Calculated properties

RPBE run on substitutional Al on Si sites at the (101) twin boundary in C54 TiSi2, 1.24 solute atoms per nm², with a the shortest axis and c the longest (remark: not checked against measurements) finished: segregation energy at the most favourable site relative to the corresponding bulk TiSi2 site, negative if bound = -0.24 eV